First-principles data

compound	case	method	remark	result
NH/TiN(111) (1 ML, bulk-continuation N sites)	intact adsorbed HfI4, at a coverage of 1.08/nm²	r2SCAN on r2SCAN+rVV10 geometries	an idealized termination	work function (WF) of the surface with the adsorbed species 5.86 eV
zb-AlN:Sr,Ge with Sr on 25% and Ge on 25% of cation sites	0 GPa, Al<sub>24</sub>Sr<sub>12</sub>Ge<sub>12</sub>N<sub>48</sub> quasirandom supercell, single configuration	DFT (LDA)	not checked against measurements	energy relative to the wurtzite phase 115.0 meV per formula unit
uncovered GaAs (110) crystal face	etch step *AsH2 + *AsH → *As + AsH3(g) (AsH3 forming from AsH2 and a neighbouring AsH; once the site has reacted with 3 HBr), in-plane cell area of 1.35 nm²	transition-state theory on r2SCAN+rVV10	not checked against measurements; the initial surface may have a lower form; the products lie above the transition state	log (base 10) of the elementary rate constant for barrier crossing, in 1/s, at a temperature of 25 °C 4.5; log (base 10) of the elementary rate constant for barrier crossing, in 1/s, at a temperature of 250 °C 7.9; log (base 10) of the elementary rate constant for barrier crossing, in 1/s, at a temperature of 600 °C 9.7
R3m InGaZnO<sub>4</sub> with 11.1% of the In atoms replaced by Sc (1.4×10²¹ cm⁻³)	Ga/Zn layer-ordered crystal, periodic neutral dopants, pristine r2SCAN cell, no SOC	HSE06 on r2SCAN geometries	not checked against measurements	rms electron–defect scattering matrix element of the dopant multiplied by supercell volume Ω, for q = 0.73 Å⁻¹ at 1.51 eV from the conduction band edge 45 eV Å³
one Ge interstitial in carbon-doped oxide (SiCOH) with one in four bridges being CH<sub>2</sub>	q = 0, average of the lowest-energy sites of the cells	DD-PBE0 on r2SCAN geometries	not checked against measurements; the glass is a bond-switching model	dissolution energy with respect to a free Ge atom -1.55 eV
Si-N bond breaking by 2 HF (aqueous, Si3N4 cluster model Si(NH<sub>2</sub>)F<sub>2</sub>-N(SiH<sub>3</sub>)<sub>2</sub>)	associative mechanism, 3 additional explicit waters, preformed etchant complex at 1 mol/L	PBE0-D3(BJ)/SMD//B3LYP-D4	this method missed its lab check	Gibbs free energy of the fourth transition state (Si-N bond cleavage) relative to the separated reactants at 25 °C -60.8 kJ/mol; Gibbs energy ΔG of the post-reactive complex relative to the reactants at infinite separation (25 °C) -99.7 kJ/mol
wurtzite-phase Al<sub>0.67</sub>Sc<sub>0.33</sub>N (0001) layer between two grounded Ti-terminated TiN (111) contacts	8 cation planes thick, ordered alloy with zigzag chains of the rarer cation, rock-salt TiN strained to fit the film, abrupt single-domain model, polarized from bottom to top, with one added H atom in the bottom electrode, one per 55 Å², neutral cell	PBEsol on r2SCAN+rVV10 geometries	not checked against measurements; the electrode is strained by up to 5.6%	ΔE<sub>f</sub>(added H), H<sub>2</sub> reference at 0 K, uncorrected 2.45 eV
amorphous In-Ga-Zn-O (In:Ga:Zn = 5:1:6)	O atom (bonded to 3 In and 1 Ga; 3.34 Å from the defect) at an O vacancy with one H 2.6 Å away (charge -1; as H on metal; the missing O was bonded to 2 In and 2 Zn; the metals nearest to the vacant site are In at 1.6 Å, In at 1.9 Å, Zn at 2.6 Å, Zn at 2.7 Å and Zn at 2.9 Å)	DFT-r2SCAN	not checked against measurements; a learned potential made the glass; it may ionize in a larger cell; metals trap two of the electrons, and in HSE06 such forms are almost never as stable as charge +1; without the cell's charged background, about 0.2 eV higher per unit of positive charge; with the core hole its sign may differ	O 1s binding energy shift in the initial-state approximation, relative to the O mean in the pristine film 0.15 eV; O 1s binding energy shift in the initial-state approximation, relative to the same atom without the defect -0.36 eV